Simulation summary

AuClCsF2 [I4/mmm, No. 139] by r²SCAN => magnetic moment 0.00 μ_B/atom
TiAs2SeS4 [C2] by HSE => computed Eg (direct) 0.71 eV
FMn3O4 [C2/c, No. 15] by r²SCAN+U => maximum on-site magnetic moment 3.34 Bohr magnetons, μ0M 0.00 T, energy advantage of parallel spin alignment over the best alternative arrangement -17 meV per magnetic atom
O5SiV2 [Fddd, No. 70] by r²SCAN+U => mass density 3.88 g/cc
PtRb2Se2 [Immm, No. 71] by vdW-DF-cx => mass density 6.08 g/cc, formation energy with respect to competing phases -84 meV atom⁻¹
CdO5V2 [Pmmn, No. 59] by r²SCAN+rVV10 => mass density 5.04 g/cc, formation energy with respect to competing phases 19 meV atom⁻¹, atomisation energy per atom 5.53 eV atom⁻¹
CsO4Pu [P4/mbm, No. 127] by r²SCAN => magnetic moment 0.00 μ_B/atom
CdF6Hg2Pb [P4/nmm, No. 129] by r²SCAN => volume per atom 16.3 Å^3/atom